{"compound": "C7H6S4", "space_group": "P21/c", "method": "r2SCAN+rVV10 shifted to the HSE06 gap", "n(0)": 2.08, "ε∞": 4.34, "refractive index n (λ = 589 nm)": 2.27, "long-wavelength birefringence": 0.709, "589 nm birefringence": 1.001, "absorption threshold for vertical transitions at α = 1 μm⁻¹ [eV]": 2.65}